Computed values

When AgAsBaTe3 (P21/m) is calculated with HSE06, the calculated smallest direct gap is 0.700 eV.
We ran HSE06 on the (11-20) surface of In2Ga3PSb4 (R3m) (8.7 Å film) and found that its calculated smallest direct gap is 1.429 eV.
When an AsSc3Te3(010) slab (P21/m) (7.9 Å thick layer) is calculated with MS-PBEl, the calculated smallest direct gap is 0.754 eV.
We ran HSE06 on a CdMgTe2(11-20) slab (R3m) (9.2 Å thick layer) and found that its calculated smallest direct gap is 2.692 eV.
When the (001) surface of lisiguangite (BiCuPtS3) (6.2 Å thick layer) is calculated with PBEsol, the calculated smallest direct gap is 0.741 eV.
We ran PBEsol on a (11-20)-oriented slab of Cl2CuK (approximately 10 Å thick, indexed in the unit cell of the ordered structure) and found that its calculated smallest direct gap is 3.111 eV.
When a BaCa2P2(10-11) slab (P-3m1) (7.2 Å thick layer) is calculated with vdW-DF2, the calculated smallest direct gap is 1.395 eV.
When a CsHNaP(11-20) slab (P3m1) (5.1 Å thick layer) is calculated with HSE06, the calculated smallest direct gap is 0.996 eV.